bare TiN(100) versus amorphous SiO2 with 4.1 OH per nm², initial uptake of (1-ethyl-1,4-cyclohexadiene)(ethylbenzene)ruthenium after the inhibitor 3-hexyne (100 Pa; a full layer wherever it stays), precursor at 10 Pa | transition-state theory on optB88-vdW//r2SCAN+rVV10 (no better than guessing on published processes) (remark: r2SCAN+rVV10 missed its lab check on sticking probabilities; first steps on ideal surfaces, not a film's selectivity; one patch of a glass that a learned potential made; the reference surface relaxed to a lower form; the slab has a lower form; this approach missed its lab check on selectivity; uptake on SiO2 is rough; uptake on TiN(100) may be too low) | log₁₀ of the uptake selectivity ratio, TiN(100) over SiO2, at 150 °C: -43.1